crystal, space group, theory, remark, result, lab value
GaP (110)/Ho2O2Se (01-11) heterojunction, -, r2SCAN+rVV10 with HSE06 band edges, 4f levels left out, valence band lineup (GaP measured from Ho2O2Se) 0.735 eV; conduction band lineup (GaP measured from Ho2O2Se) -0.0156 eV, -
Si (111)/GaSe (0001) [P63/mmc] heterojunction, -, r2SCAN+rVV10 with HSE06 band edges, -, valence band lineup (Si measured from GaSe) 0.408 eV; conduction band lineup (Si measured from GaSe) -0.270 eV, "the interface of Si with GaSe: valence band offset = 0.74 eV (in size), conduction band offset = 0.2 eV (GaSe's edge is the higher, amorphous Si on cleaved GaSe, photoemission)"
Zr3P, Cmcm, DFT-r2SCAN, -, modulus of elasticity in shear 56 GPa; Young's modulus of elasticity 147 GPa, -
1L-W0.75Mo0.25S2/1L-PtSSe, -, HSE06 with r2SCAN's spin-orbit shift, -, computed bandgap of PtSSe 2.11 eV; computed bandgap of W0.75Mo0.25S2 2.05 eV, -
tetragonal Ir4Zn2GaAl, "P4/mmm, tetragonal", DFT-r2SCAN, -, magnetic moment 0.00 μB/atom, -
MgF2 (100) with a KZnF3 (100) overlayer, -, r2SCAN+rVV10, -, work of separation 0.821 J/m²; shortest film–substrate distance 1.88 Å; interfacial dipole -1.24 eV, -
trigonal La2O3 (0001) with a Ni (111) overlayer, -, r2SCAN+rVV10, -, shortest film–substrate distance 2.12 Å; interfacial dipole 2.13 eV, -
GaN with an a-Ta0.7Si0.3O2.35 overlayer, -, DFT-r2SCAN, a learned potential made the glass, gate dielectric density 5.44 g/cm³; optical permittivity of the dielectric 3.29, -